First-principles data

Compound & Space group & System & Functional & Remark & Result \\
\hline
Ga$_2$AlAs$_3$ & #119 & - & GFN1-xTB (tight binding) & - & atomic volume 23.2 Å3/atom \\
LaCu$_{10}$In & #47 & neutral vacant Cu site (Va$_{\mathrm{Cu}}$) (site 1 of 5), periodic cell with 24 atoms & PBEsol & - & D(E) averaged from about 0.4 eV below to about 0.4 eV above E$_F$ 0.417 states/eV per atom \\
VPtSe4 & - & Nb-for-vanadium substitution (Nb_{V}) in a sheet, 1 out of 6 & HSE06 & doubtful: the cell isn't fully relaxed & substitution energy -0.08 eV \\
In$_5$SnSe$_6$ & #8 & two widely spaced dopants & r2SCAN & doubtful: the average over energy may be far from the value at the Fermi level itself, and can even change the other way & D(E) averaged from about 0.4 eV below to about 0.4 eV above E$_F$ 0.144 states/eV per atom \\
dicobalt boride (Co$_2$B) & #140 & substitutional Ta on the Co site (Ta$_{\mathrm{Co}}$), 1 out of 16 & MGGAC & - & D(E) averaged from about 0.4 eV below to about 0.4 eV above E$_F$ 0.546 states/eV per atom; spin polarization P close to the Fermi level -35.92 %; total spin magnetic moment of the cell 18.49 Bohr magnetons; maximum spin magnetic moment on a single atom 1.669 Bohr magnetons \\
SrScPt$_2$In & #119 & neutral C interstitial defect (C$_{\mathrm{i}}$), periodic cell with 25 atoms & r2SCAN & - & D(E) averaged from about 0.4 eV below to about 0.4 eV above E$_F$ 0.524 states/eV per atom \\
CsSrN9 & C2/c & C substituting for N (site 2 of 5), 1 in 36 & HSE06 & - & substitution energy 2.51 eV \\
VMoAs$_4$ & #8 & (010) surface, 4.9 Å thick layer & HSE06 & - & calculated bandgap 0.00 eV \\
MgZnO2 & P-421m & neutral Zn-on-Mg antisite (site 2 of 2), 32-atom cell, from the pure elements & PBEsol & - & formation energy 2.29 eV \\
metallic rhodium (Rh) & #166 & (0001) surface, 4.4 Å thick layer & rMS-RPBEl & - & D(E) averaged from about 0.2 eV below to about 0.2 eV above E$_F$ 1.670 states/eV per atom \\
NiAs-type SnCu & #194 & - & MS-PBEl & - & D(E) averaged from about 0.4 eV below to about 0.4 eV above E$_F$ 0.309 states/eV per atom \\
titanium(IV) telluride (TiTe$_2$) & #166 & nanosheet, 2L & LDA & - & D(E) averaged from about 0.2 eV below to about 0.2 eV above E$_F$ 0.477 states/eV per atom \\
Ti$_4$Co$_7$Ge$_3$Si$_3$ & #160 & neutral vacant Ti site (Va$_{\mathrm{Ti}}$) (12-fold site), relative to the pure elements, supercell of 34 atoms & HSE06 & doubtful: it includes the strain energy of another functional's geometry & formation energy 2.90 eV \\
K$_4$ThO$_4$ & #12 & neutral vacant K site (Va$_{\mathrm{K}}$) (5-fold site), periodic cell with 27 atoms & HSE06 & - & calculated largest energy gap near the Fermi level 2.168 eV; calculated energy gap between occupied and unoccupied states 0.207 eV; total spin magnetic moment of the cell 1 Bohr magnetons; maximum spin magnetic moment on a single atom 0.230 Bohr magnetons \\
La$_2$AlSi & #11 & - & PET-MAD-S 1.6 (machine-learned potential) & - & enthalpy of formation -0.65 eV/atom \\
Ta$_4$CoAl & #124 & - & EAM (force field) & - & arithmetic mean of the Voigt and Reuss shear moduli 46.92 GPa; Hill-averaged Young's modulus 127.7 GPa; elastic tensor component C$_{11}$ 222.2 GPa; elastic tensor component C$_{12}$ 167.5 GPa; elastic tensor component C$_{13}$ 114.9 GPa; elastic tensor component C$_{33}$ 171.7 GPa \\